Calculated properties

Within PBEsol, a neutral nitrogen vacancy (V_N) (next to 3 Hf and 3 Zr) in hexagonal hafnium zirconium molybdenum nitride (HfZrMoN3) [P-6m2, No. 187] (48-atom simulation cell) is found to have a density of electronic states g(E) within roughly 0.4 eV on either side of the Fermi level of 0.528 states/eV per atom. Al5N4P [I-4m2] was studied in r2SCAN+rVV10, where its density of electronic states g(E) within roughly 0.4 eV on either side of the Fermi level equals 0.047 states/eV per atom. A neutral strontium vacancy (V_Sr) in tetragonal Sr4PtAg intermetallic [P4/mmm, No. 123] (24-atom simulation cell) was studied in HSEsol, where its density of electronic states g(E) within roughly 0.4 eV on either side of the Fermi level equals 0.425 states/eV per atom. A neutral germanium vacancy (V_Ge) (3-fold site) in triclinic Ge2SbSe3 [P-1, No. 2] (36-atom simulation cell) was studied in LDA, where its density of electronic states g(E) within roughly 0.4 eV on either side of the Fermi level equals 0.309 states/eV per atom. Ruthenium incorporated on the osmium sublattice (Ru_Os) in orthorhombic plutonium osmium boride (PuOsB4) [Cmmm, No. 65] (site fraction 1/4) was studied in LDA (remark: not the ground state), where its density of electronic states g(E) within roughly 0.4 eV on either side of the Fermi level equals 0.899 states/eV per atom, its spin polarization ratio near the Fermi energy equals 70.76 %, its net μ_spin per cell equals 17.9 μ_B and its max. atomic spin moment ms equals 4.086 μ_B. orthorhombic Sr3Al11 intermetallic [Immm, No. 71] was studied in BEEF-vdW, where its density of electronic states g(E) within roughly 0.4 eV on either side of the Fermi level equals 0.393 states/eV per atom. Tungsten incorporated on the nickel sublattice (W_Ni) in hexagonal Co3Ni intermetallic [P63/mmc, No. 194] (site fraction 1/6) was studied in vdW-DF-cx, where its density of electronic states g(E) within roughly 0.4 eV on either side of the Fermi level equals 1.022 states/eV per atom, its spin polarization ratio near the Fermi energy equals -46.67 %, its net μ_spin per cell equals 28.86 μ_B and its max. atomic spin moment ms equals 1.622 μ_B. BaLaTe2 [P4/mmm] was studied in r2SCAN, where its density of electronic states g(E) within roughly 0.4 eV on either side of the Fermi level equals 0.569 states/eV per atom. trigonal Sc3Cu4Sn2 intermetallic [P31m, No. 157] was studied in N12, where its density of electronic states g(E) within roughly 0.4 eV on either side of the Fermi level equals 0.611 states/eV per atom. A neutral magnesium vacancy (V_Mg) (next to 10 Mg and 2 Ni) in hexagonal Mg14NiSn intermetallic [P-6m2, No. 187] (32-atom simulation cell) was studied in rMS-RPBEl, where its density of electronic states g(E) within roughly 0.4 eV on either side of the Fermi level equals 0.364 states/eV per atom. Within r2SCAN, orthorhombic Mg2PtPd intermetallic [Cmmm, No. 65] is found to have a density of electronic states g(E) within roughly 0.4 eV on either side of the Fermi level of 0.229 states/eV per atom. Neutral antisite strontium on the niobium sublattice (Sr_Nb) in cubic strontium niobium oxide (Sr3Nb4O12) [Im-3, No. 204] (38-atom simulation cell) was studied in HSE06, where its density of electronic states g(E) within roughly 0.4 eV on either side of the Fermi level equals 0.075 states/eV per atom. Zr8Ni2AlGa [P422] was studied in PBEsol, where its density of electronic states g(E) within roughly 0.4 eV on either side of the Fermi level equals 1.254 states/eV per atom, its frequency of the highest optical mode at Γ in the computed cell equals 342.6 cm-1 and its E_mix (ref. Zr4NiAl and Zr4NiGa, both P4/mcc) equals -1.874 meV/atom. rhombohedral In8GaSn6 intermetallic [R-3, No. 148] was studied in r2SCAN (remark: doubtful: it relaxed to a cell whose proportions differ from the given one's by over 8%), where its density of electronic states g(E) within roughly 0.4 eV on either side of the Fermi level equals 0.422 states/eV per atom. Cesium incorporated on the potassium sublattice (Cs_K) in cubic potassium hafnium niobium oxide (K2HfNbO6) [Fm-3m, No. 225] (site fraction 1/8) was studied in BEEF-vdW, where its density of electronic states g(E) within roughly 0.4 eV on either side of the Fermi level equals 0.533 states/eV per atom. Within HSE06, silicon incorporated on the carbon sublattice (Si_C) in cubic zirconium vanadium carbide (Zr3V3C) [Fd-3m, No. 227] (site fraction 1/4) is found to have a density of electronic states g(E) within roughly 0.4 eV on either side of the Fermi level of 0.918 states/eV per atom.